Experimentally, unstrained O2Ti (anatase, I41/amd) has an electron mass of 1 m_e (single crystal).
Task: estimate the LAK result for O2Ti (Fd-3m, #227) (+2.4% (001) biaxial strain, out-of-plane dimension fixed).
Answer: conduction-band effective mass 1.06 m₀

Q: What does r²SCAN give for CaO6SrZr2 (P4/mmm, #123)?
A: The conduction-band effective mass is 0.52 m₀.

Task: estimate the PBE result for ClHLi6S2 (C2, #5).
Answer: conduction-band effective mass 0.56 m₀

Task: estimate the PBE result for Ba2CaHf3O9 (Amm2, #38) (-2.4% uniaxial deformation along [100]).
Answer: conduction-band effective mass 0.60 m₀

Q: What does PBE give for ordered In0.25Al0.75N (P3m1, #156) (at 2 GPa)?
A: The conduction-band effective mass is 0.27 m₀.

Task: estimate the LAK result for CaO6Pt3 (Cmmm, #65).
Answer: conduction-band effective mass 2.32 m₀

Task: estimate the LAK result for GeN8Si3Zn4 (P1, #1).
Answer: conduction-band effective mass 0.32 m₀

Q: What does WC give for SSeTe5Zn7 (Cm, #8)?
A: The conduction-band effective mass is 0.10 m₀.

Task: estimate the MS2 result for Y2O3 (R-3c).
Answer: conduction-band effective mass 0.49 m₀

Task: estimate the PBE result for MgO6Zn5 (Cm, #8).
Answer: conduction-band effective mass 0.19 m₀

Q: What does PBE+D4 give for AlGaMgO4 (Imma, #74) (uniaxially strained by -2.4% along [100], zero transverse strain)?
A: The conduction-band effective mass is 0.33 m₀.

Q: What does PBE give for Cl4Ti (P2/c, #13) (remark: doubtful)?
A: The conduction-band effective mass is 4.01 m₀.

Task: estimate the rev-vdW-DF2 result for ordered W0.5Mo0.5Te2 (C2/m, #12) (+0.75% uniaxial deformation along [010]) (remark: doubtful).
Answer: conduction-band effective mass 0.48 m₀

Task: estimate the PBEsol result for Al2S3 (Cc, #9) (remark: doubtful).
Answer: conduction-band effective mass 0.29 m₀

Experimentally, BrCu (cubic (Td), F-43m) has an electron mass of 0.25 m_e (single crystal).
Task: estimate the r²SCAN+D3(BJ) result for BrCu (Fm-3m, #225).
Answer: conduction-band effective mass 0.33 m₀

Task: estimate the r²SCAN result for ZrSiO4 (P4/nbm) (+4.5% shear strain between [100] and [001]) (remark: doubtful).
Answer: conduction-band effective mass 2.08 m₀

Q: What does PBE give for In2SeS (Pmn21)?
A: The conduction-band effective mass is 0.32 m₀.

Q: What does GLLB-SC give for ScPbPBr2 (P-6m2) (remark: doubtful)?
A: The conduction-band effective mass is 1.97 m₀.

Task: estimate the r²SCAN result for LuO8ScTa2 (P2, #3).
Answer: conduction-band effective mass 1.80 m₀

Task: estimate the GLLB-SC result for CSn (P63mc, #186) (under biaxial strain of +1% in the (0001) plane).
Answer: conduction-band effective mass 0.08 m₀

Q: What does PBEsol give for CdGa4O8Zn (F-43m, #216)?
A: The conduction-band effective mass is 0.21 m₀.

Q: What does PBE+D3 give for alpha-LiAlO2 (R-3m)?
A: The conduction-band effective mass is 0.51 m₀.

Q: What does PBEsol give for cubic F3RbZn?
A: The conduction-band effective mass is 0.42 m₀.

Task: estimate the GFN1-xTB (tight binding) result for a freestanding sheet of ordered ZrSe1.5S0.5 (remark: doubtful).
Answer: conduction-band effective mass 1.09 m₀

As measured, SiO2 (amorphous) has an electron mass of 0.5 m_e (film, tunnelling effective mass, thermally grown thin oxide, Fowler-Nordheim tunnelling).
Q: What does PBEsol give for SiO2 (Fd-3m) (+3.6% uniaxial strain along [001], other dimensions held)?
A: The conduction-band effective mass is 0.57 m₀.

Q: What does PBEsol give for SeSiSr3 (P3m1, #156) (at 4 GPa)?
A: The conduction-band effective mass is 0.25 m₀.

Task: estimate the revTPSS result for ilmenite-type LiNbO3 (R-3, #148) (remark: doubtful).
Answer: conduction-band effective mass 3.10 m₀

Q: What does r²SCAN+D4 give for B2NP (P-6m2, #187)?
A: The conduction-band effective mass is 0.12 m₀.

Q: What does r²SCAN give for Ca3Mn2O7 (Cmc21, #36) (uniaxially strained by +3% along [001], zero transverse strain)?
A: The conduction-band effective mass is 0.64 m₀.

Q: What does r²SCAN+D3(BJ)-ATM give for GaMg2P4V (I-4, #82) (remark: doubtful: the gap is so narrow that the bands may be inverted)?
A: The conduction-band effective mass is 0.42 m₀.

Task: estimate the rSCAN result for CdPb3S4 (Pmmm, #47).
Answer: conduction-band effective mass 0.30 m₀

Task: estimate the PBE result for HfO2SSn (P4/mmm, #123).
Answer: conduction-band effective mass 0.13 m₀